First-principles data

Crystal	Symmetry	Theory	Remark	Formation energy [eV per atom]	expt.
rhombohedral Sn7STe6	No. 166	MACE-MPA-0 (machine-learned potential)	-	-0.3	-
tetragonal Mg2ScCu	No. 99	PET-OMat-S (machine-learned potential)	-	-0.1	-
rhombohedral PdSnF6	No. 148	vdW-DF-cx	doubtful: it includes the strain energy of another functional's geometry	-1.9	-
Mg3Hg2O5	I4/mmm	DFT (PBEsol)	-	-1.7	-
tetragonal Cs2Li2SSe	No. 99	BLYP	-	-1.4	-
AgZr2Al	P4/mmm	r2SCAN+rVV10	doubtful: it includes the strain energy of another functional's geometry	-0.3	-
KP3	I4/mcm	RPA@r2SCAN	doubtful: it includes the strain energy of another functional's geometry	0.1	-
rhombohedral Ba3In4O9	No. 155	PBEsol+D3	-	-2.2	-
tetragonal HfZrCO	No. 123	SCAN	doubtful: it includes the strain energy of another functional's geometry	-1.8	-
NaAlTe2	R-3m	DFT (r2SCAN)	-	-0.7	-
Au5Sn	R32	DFT (PBEsol)	-	-0.1	formation enthalpy = -34.8 kJ/mol (ζ′, hcp)
tetragonal MoCuAl2	No. 123	DFT (PBEsol)	-	-0.2	-
monoclinic In2Ga2SbAs3	No. 5	DFT (r2SCAN)	-	-0.4	-
rhombohedral Ba3La4S9	No. 146	DFT (r2SCAN)	-	-2.4	-
CaWS4	I41/a	mBEEF	-	-1.0	-
tetragonal Ti2Si	No. 140	SevenNet-l3i5 (machine-learned potential)	-	-0.7	-
orthorhombic Ta3Nb2W	No. 65	optB88-vdW	doubtful: it includes the strain energy of another functional's geometry	0.0	-
InGaS2	Pmn21	DFT (PBEsol)	-	-0.6	-
NaYS2	P-3m1	DFT (r2SCAN)	-	-2.1	-
orthorhombic LaAuTe2	No. 58	r2SCAN+SOC	doubtful: it includes the strain energy of another functional's geometry	-1.1	-
Cd4ZnTe5	Imm2	vdW-DF3-opt2	doubtful: it includes the strain energy of another functional's geometry	-0.4	-
rhombohedral CaPdAuZn	No. 160	DFT (r2SCAN)	-	-0.6	-
tetragonal TiAg2	No. 129	PET-MAD-S 1.6 (machine-learned potential)	-	0.0	-
Cu3Ir4Sn2	P-3m1	DFT (r2SCAN)	-	0.1	-
tetragonal W2Mo2Ge3Si5	No. 99	r2SCAN+rVV10	-	-0.2	-
tetragonal MgZrZn	No. 129	hybrid DFT (HSE06)	-	-0.1	-
RbRhSe2	R-3m	DFT (PBEsol)	-	-0.7	-
K2PbHfTe4	P2/m	SevenNet-0 (machine-learned potential)	-	-0.9	-
orthorhombic BiSeCl (bismuth selenide chloride)	No. 59	r2SCAN+D3(BJ)	-	-0.7	-
HfZrC2	P4/mmm	DFT-LDA	-	-1.0	-
monoclinic In3Ga4SbAs6	No. 8	hybrid DFT (HSE06)	-	-0.4	-
monoclinic TaMo	No. 12	MACE-MPA-0 (machine-learned potential)	-	-0.2	-